First-principles data

According to DFT-r2SCAN, a neutral aluminum-on-arsenic antisite (site 1 of 4) in Ga2Al5BAs8 (Fmm2) (supercell size: 32 atoms) has an average nearest-neighbor outward relaxation at the defect site of 0.059 Å and a largest displacement magnitude among host-lattice atoms of 0.095 Å.
At the DFT-r2SCAN level, a neutral aluminum-on-silver antisite (next to 9 Ag and 3 Al) in Ag3Al (C2/c) (supercell size: 32 atoms) shows an average nearest-neighbor outward relaxation at the defect site of -0.024 Å and a largest displacement magnitude among host-lattice atoms of 0.102 Å.
According to DFT-r2SCAN, a neutral zirconium vacancy (site 3 of 3) in Hf3Zr3C2N4 (P3m1) (supercell size: 36 atoms) has an average nearest-neighbor outward relaxation at the defect site of 0.107 Å and a largest displacement magnitude among host-lattice atoms of 0.125 Å.
At the DFT-r2SCAN level, a neutral In vacancy (site 1 of 5) in In5Al2P4Sb3 (Cm) (42-atom cell) shows an average nearest-neighbor outward relaxation at the defect site of -0.405 Å and a largest displacement magnitude among host-lattice atoms of 0.525 Å.
According to DFT-PBEsol, a neutral Mn vacancy (next to 6 Mn and 8 Nb) in Nb4Mn5Al (P4/mmm) (40-atom cell) has an average nearest-neighbor outward relaxation at the defect site of -0.008 Å and a largest displacement magnitude among host-lattice atoms of 0.154 Å.
At the DFT-r2SCAN level, a neutral tungsten-on-niobium antisite in TaNb2W4Mo (Pmmm) (supercell size: 32 atoms) shows an average nearest-neighbor outward relaxation at the defect site of -0.017 Å and a largest displacement magnitude among host-lattice atoms of 0.021 Å.
According to DFT-r2SCAN, a neutral Mn-on-V antisite in YMnVSi2 (I-4m2) (25-atom cell) (remark: doubtful) has an average nearest-neighbor outward relaxation at the defect site of 0.003 Å and a largest displacement magnitude among host-lattice atoms of 0.053 Å.
According to DFT-r2SCAN, a neutral phosphorus vacancy in InGaPSb (I212121) (supercell size: 32 atoms) has an average nearest-neighbor outward relaxation at the defect site of -0.154 Å and a largest displacement magnitude among host-lattice atoms of 0.422 Å.
According to DFT-r2SCAN, a neutral hafnium vacancy (4-fold site) in ScHf2NbO8 (I-4) (supercell size: 24 atoms) has an average nearest-neighbor outward relaxation at the defect site of 0.105 Å and a largest displacement magnitude among host-lattice atoms of 0.192 Å.
According to DFT-r2SCAN, a neutral tellurium-on-palladium antisite in kotulskite (PdTe) (supercell size: 32 atoms) has an average nearest-neighbor outward relaxation at the defect site of 0.154 Å and a largest displacement magnitude among host-lattice atoms of 0.204 Å.
According to r2SCAN+D3(BJ), a neutral hafnium vacancy (site 1 of 4) in Hf4SSe3Te4 (Pm) (supercell size: 24 atoms) has an average nearest-neighbor outward relaxation at the defect site of -0.227 Å and a largest displacement magnitude among host-lattice atoms of 1.791 Å.
At the DFT-r2SCAN level, a neutral Pb-on-Se antisite (site 1 of 4) in Pb6SnSe7 (C2/m) (42-atom cell) shows an average nearest-neighbor outward relaxation at the defect site of 0.054 Å and a largest displacement magnitude among host-lattice atoms of 0.073 Å.
At the DFT-r2SCAN level, a neutral cesium vacancy (16-fold site) in CsIn3 (F222) (supercell size: 24 atoms) shows an average nearest-neighbor outward relaxation at the defect site of -0.062 Å and a largest displacement magnitude among host-lattice atoms of 0.260 Å.
At the DFT-r2SCAN level, a neutral Ti vacancy (14-fold site) in Ti3W (Cmcm) (32-atom cell) (remark: doubtful: a label or description may not fit the structure that was computed) shows an average nearest-neighbor outward relaxation at the defect site of 0.012 Å.
According to DFT-r2SCAN, a neutral potassium vacancy in antifluorite K2Po (supercell size: 24 atoms) has an average nearest-neighbor outward relaxation at the defect site of 0.104 Å and a largest displacement magnitude among host-lattice atoms of 0.122 Å.
At the DFT-r2SCAN level, a neutral zinc vacancy in rock salt ZnO (supercell size: 32 atoms) shows an average nearest-neighbor outward relaxation at the defect site of 0.158 Å and a largest displacement magnitude among host-lattice atoms of 0.158 Å.
According to DFT-r2SCAN, a neutral Ta vacancy in Ta4AlGe (I422) (24-atom cell) has an average nearest-neighbor outward relaxation at the defect site of -0.010 Å and a largest displacement magnitude among host-lattice atoms of 0.239 Å.
At the DFT-PBEsol level, a neutral Ga vacancy (12-fold site) in AgGa4Al3 (P-1) (32-atom cell) shows an average nearest-neighbor outward relaxation at the defect site of -0.134 Å.
At the DFT-r2SCAN level, a neutral bismuth vacancy in Cu3BiO4 (Pm-3n) (supercell size: 32 atoms) shows an average nearest-neighbor outward relaxation at the defect site of 0.050 Å and a largest displacement magnitude among host-lattice atoms of 0.091 Å.
According to DFT-r2SCAN, a neutral gallium vacancy (site 5 of 5) in In2Ga5As5Sb2 (Cm) (supercell size: 42 atoms) has an average nearest-neighbor outward relaxation at the defect site of -0.356 Å and a largest displacement magnitude among host-lattice atoms of 0.376 Å.
According to DFT-r2SCAN, a neutral Cl vacancy (site 1 of 2) in Na2LiTlCl6 (R3) (40-atom cell) has an average nearest-neighbor outward relaxation at the defect site of 0.259 Å and a largest displacement magnitude among host-lattice atoms of 0.469 Å.
At the DFT-r2SCAN level, a neutral thallium vacancy in TlGaO2 (Ima2) (supercell size: 32 atoms) shows an average nearest-neighbor outward relaxation at the defect site of 0.015 Å and a largest displacement magnitude among host-lattice atoms of 0.463 Å.
At the DFT-r2SCAN level, a neutral rubidium vacancy in RbMgBi (P4/nmm) (supercell size: 24 atoms) shows an average nearest-neighbor outward relaxation at the defect site of -0.025 Å and a largest displacement magnitude among host-lattice atoms of 0.134 Å.
At the DFT-r2SCAN level, a neutral magnesium vacancy (site 2 of 3) in ordered Mg0.5Cd0.5S (P3m1) (supercell size: 48 atoms) shows an average nearest-neighbor outward relaxation at the defect site of 0.038 Å and a largest displacement magnitude among host-lattice atoms of 0.208 Å.
At the DFT-r2SCAN level, a neutral Y vacancy in Y2LuScO6 (P-6m2) (30-atom cell) shows an average nearest-neighbor outward relaxation at the defect site of 1.295 Å and a largest displacement magnitude among host-lattice atoms of 1.388 Å.
According to DFT-r2SCAN, a neutral indium-on-aluminum antisite in ScInAl (P-6m2) (supercell size: 36 atoms) has an average nearest-neighbor outward relaxation at the defect site of 0.077 Å and a largest displacement magnitude among host-lattice atoms of 0.081 Å.
According to DFT-r2SCAN, a neutral palladium vacancy (site 2 of 3) in Fe4PtPd3 (Pmma) (supercell size: 32 atoms) has an average nearest-neighbor outward relaxation at the defect site of -0.031 Å and a largest displacement magnitude among host-lattice atoms of 0.086 Å.
At the DFT-r2SCAN level, a neutral hafnium vacancy (next to 2 Hf, 5 Sc and 5 Zr) in Sc3Hf4Zr4 (P-1) (supercell size: 44 atoms) shows an average nearest-neighbor outward relaxation at the defect site of 0.057 Å and a largest displacement magnitude among host-lattice atoms of 0.125 Å.
According to DFT-r2SCAN, a neutral potassium vacancy (8-fold site) in K4CdCl6 (R-3c) (supercell size: 44 atoms) has an average nearest-neighbor outward relaxation at the defect site of 0.106 Å and a largest displacement magnitude among host-lattice atoms of 0.168 Å.
At the DFT-r2SCAN level, a neutral yttrium-on-indium antisite in YNi2In (P63/mmc) (supercell size: 32 atoms) shows an average nearest-neighbor outward relaxation at the defect site of 0.060 Å and a largest displacement magnitude among host-lattice atoms of 0.102 Å.
At the DFT-r2SCAN level, a neutral platinum-on-gold antisite in Sc4Pt2AuAg (R-3m) (supercell size: 32 atoms) shows an average nearest-neighbor outward relaxation at the defect site of -0.038 Å and a largest displacement magnitude among host-lattice atoms of 0.040 Å.
At the DFT-r2SCAN level, a neutral phosphorus vacancy (next to 3 Ga and 1 In) in In2Ga3P2Sb3 (Cm) (supercell size: 30 atoms) shows an average nearest-neighbor outward relaxation at the defect site of -0.327 Å and a largest displacement magnitude among host-lattice atoms of 1.475 Å.